Simulation summary

BaHfSb2O8 (P-3m1) / MACE-MPA-0+D3(BJ) (machine-learned potential) / frequency of the lowest Γ-point optical mode (negative values denote imaginary frequencies) -83.86 cm⁻¹
tin tetrafluoride (C2/c) / r2SCAN+D3(BJ) / frequency of the lowest Γ-point optical mode (negative values denote imaginary frequencies) 122.6 cm⁻¹